Simulation summary

Compound; Case; Functional; Remark; Principal ¹¹B hyperfine value (smallest in size) [MHz]; Principal ¹¹B hyperfine value (middle in size) [MHz]; Principal ¹¹B hyperfine value (largest in size) [MHz]; Core-polarization part of the isotropic ¹¹B hyperfine coupling [MHz]
c-BN; C dopant on a B site adjacent to a vacant B site, charge 0, spin 1, about Cs symmetry, nucleus: B with 4 N at 1.52 to 1.59 Å, 1.52 Å from the atom with the most spin, mean of 2 alike; HSE06 hybrid DFT; in a test radical the isotropic part was over 25% off the all-electron value; -4.51; -8.40; -9.16; 0.68